Task: estimate the r²SCAN result for zinc in fcc copper at the (111)/(-1-15)[1-10] asymmetric tilt boundary (Σ = 9) (on the Cu site under the strongest compression, 1 solute/1.00 nm²) (remark: this method missed its lab check).
Answer: solute segregation energy, referenced to a substitutional site in bulk Cu (negative values favour segregation) 0.04 eV

Q: What does HSE give for Al on the Zr site neighboring Cl on the O site in monoclinic ZrO2 (P21/c, monoclinic) (charge -1, spin 1/2, on the O site with 3 Zr at a mean 2.09 Å, about C1 symmetry, nucleus: Zr with 7 O at 2.07 to 2.27 Å, 3.19 Å from the atom with the most spin) (remark: hardly checked against measurements for such a metal; much of the isotropic part may be the PAW potential's error; the isotropic part is numerically unsure by about 3 MHz; the orbital term is left out, and may be large; the isotropic part lacks core polarization)?
A: The a_iso(⁹¹Zr) is 31.6 MHz.

Task: estimate the rev-vdW-DF2 result for CH3C(CH2)NCHCHNC(CH3)CH3 on the Al-terminated (100) surface of NiAl (remark: this method missed its lab check).
Answer: ΔE_form with CH4, NH3 and H2 gases as the energy reference 4.88 eV

Q: What does HSE give for Be on the Ga site neighboring Cl on the O site in monoclinic Ga2O3 (charge +1, spin 1/2, on the Ga site with 4 O at a mean 1.84 Å and the O site with 3 Ga at a mean 1.91 Å, about C1 symmetry, nucleus: Ga with 4 O at 1.81 to 1.89 Å, 3.16 Å from the atom with the most spin)?
A: The ⁶⁹Ga nuclear quadrupole coupling eQV_zz/h is 25.0 MHz, the nuclear quadrupole coupling asymmetry η is 0.77, the Voronoi spin population of the atom is -0.003 electrons, the s-projected spin magnetization within the atom's PAW sphere is -0.002 electrons, the p contribution to the site's PAW-sphere spin magnetisation is -0.004 electrons and the Nd↑ − Nd↓ in the atom's PAW sphere is 0.001 electrons.